Simulation summary

Within rev-vdW-DF2, the Langmuir–Hinshelwood reaction between Si₂H₆* and Br* giving SiH₃SiH₂* and HBr* on Si-terminated HfSi(210) (axis convention b < c < a) (remark: this method missed its lab check; an adsorbate has partly split) is found to have a transition-state energy relative to the separately adsorbed reactants of 1.71 eV.

a single Co adatom on Cu(111) with Mo in a quarter of its top layer was studied in GGA-PBEsol (remark: the same calculation in r2SCAN+rVV10 missed its lab check on metal adatoms; functionals disagree on its spin; the added element's arrangement is assumed), where its adsorption energy relative to the free atom (negative = bound) equals -4.310 eV.

an extra Ru atom in amorphous La2Hf2O7 (charge +4, Fermi level at mid-gap, mean over cells' lowest sites) was studied in r²SCAN (remark: not checked against measurements; a learned potential made the glass), where its formation energy in the Ru-rich limit (bulk Ru reference) equals 3.98 eV and its E_sol vs. isolated Ru atom equals -2.29 eV.

Within ωB97M-V//ωB97X-D3(BJ), the gas-phase dissociation S(OH)(OtBu)⁻ (rearranged) → S(OH) + OtBu⁻ (remark: not checked against measurements) is found to have a D(0 K) of 2.28 eV.

Within rev-vdW-DF2, the elementary step Si₂H₆(ads) + Br(ads) → SiH₃SiH₂(ads) + HBr(ads) on ScSi(010) (Sc/Si termination, axes c < a < b) (remark: not checked against measurements) is found to have a reaction energy at infinite separation of the adsorbed species of 2.24 eV.

Within r2SCAN+rVV10 on r2SCAN geometries, cleavage through a sheet of Au on Ru sites in the (0001) plane of Ru in P63/mmc (3.95 Au per nm² or 1 per 4 primitive cells of the plane, neutral cell, cut between atomic planes 2.13 Å apart) (remark: not checked against measurements) is found to have a change in unrelaxed cleavage energy per Au atom with respect to the pristine crystal of -1.62 eV, a maximum traction under rigid separation (estimated at the r2SCAN peak-traction opening) of 36.4 GPa and a relative change in cohesive strength vs. the pure crystal (estimated at the r2SCAN peak-stress separation) of -13.3 %.

solid Cu(C5H2F7N2)2 (C5H2F7N2 has SMILES N=C(C(F)=C([NH-])C(F)(F)F)C(F)(F)F) (P42/n phase, molecular solid, 4 formula units in each primitive cell) was studied in r2SCAN-D4//rev-vdW-DF2 (remark: the same calculation in rev-vdW-DF2 missed its lab check on differences between like compounds; melting and decomposition are ignored; this method overstates metal-organics' vapor pressures, on average over tenfold), where its log10 vapour pressure (Pa) at 25 °C equals -3.7, its log10 vapour pressure (Pa) at 75 °C equals -0.8, its log10 vapour pressure (Pa) at 125 °C equals 1.3, its log10 vapour pressure (Pa) at 175 °C equals 3.0 and its temperature at which the vapour pressure of the solid reaches 1 Torr equals 421 K.

Mg on In's site next to Ti on In's site in bixbyite In2O3 in Ia-3 (in its lowest form at each charge) was studied in HSE (remark: not checked against measurements), where its formation energy relative to the unstrained crystal at -1.5% hydrostatic volume strain, defect charge 0 equals -204 meV, its formation energy relative to the unstrained crystal at +1.5% hydrostatic volume strain, defect charge 0 equals 190 meV, its formation energy relative to the unstrained crystal at -2% biaxial strain in the (001) plane, most stable orientation, defect charge 0 equals -306 meV, its formation energy relative to the unstrained crystal at +2% biaxial strain in the (001) plane, most stable orientation, defect charge 0 equals 234 meV, its change in defect formation energy at -1% strain under uniaxial stress along [110] for charge state 0, most favorable orientation equals -58 meV and its change in defect formation energy at +1% strain under uniaxial stress along [110] for charge state 0, most favorable orientation equals 37 meV.

Within r²SCAN, AlSb (F-43m) with C replacing 1.56% of the Sb atoms (2.7×10²⁰ cm⁻³) (neutral dopants in a periodic supercell, undoped r2SCAN+rVV10 lattice parameters) (remark: not checked against measurements) is found to have a spin-orbit-induced change in the band-filling energy E_v − E_F of the undoped host at equivalent rigid-band hole doping of 0.101 eV.

Within r²SCAN, an O atom (neighbours Zn at 1.91 Å (which has 4 O), Zn at 2.04 Å (5 O), In at 2.11 Å (5 O), In at 2.24 Å (6 O)) in a-In–Ga–Zn–O with cation ratio In:Ga:Zn = 3:1:1 (non-defective cell, melt-quench realization 8) (remark: not checked against measurements; a learned potential made the glass) is found to have an initial-state contribution to the O 1s binding energy shift from the average over O atoms in the defect-free film of -0.31 eV.

Within r2SCAN ΔSCF, a Zn atom (neighbours O at 1.88, 2.00 and 2.06 Å; H at 1.62 Å; nearest metal In at 3.02 Å; 1.62 Å from the defect) at an O vacancy holding one H (charge -1; as H on metal; the missing O was bonded to 3 In and 1 Zn; nearest metals In at 1.9 Å, Zn at 2.2 Å, In at 2.3 Å, In at 2.5 Å and Ga at 3.2 Å) in amorphous In-Ga-Zn oxide (In:Ga:Zn = 4:1:1) (remark: not checked against measurements; a learned potential made the glass; it may ionize in a larger cell; metals trap two of the electrons, and in HSE06 such forms are almost never as stable as charge +1; without the cell's charged background, about 0.2 eV higher per unit of positive charge) is found to have a ΔE_B(Zn 2p) with respect to the pristine-film Zn average of -0.36 eV.

The (Si_Ga + O_P) complex in zinc-blende GaP in F4̄3m (charge +1, spin 1/2, about Cs symmetry, nucleus: Ga with 4 P at 2.36 to 2.39 Å, 3.82 Å from the atom with the most spin, mean of 2 alike) was studied in PBEsol on HSE06 geometries (remark: this charge is never the stable one; the isotropic part lacks core polarization), where its Fermi contact term for ⁶⁹Ga equals 57.1 MHz and its ⁶⁹Ga anisotropic hyperfine parameter b (A∥ = a + 2b) equals 2.02 MHz.